1. Mo₃WO₈ [P6̄m2, no. 187]: LDA hole mass (harmonic mean over directions) 0.525 m_e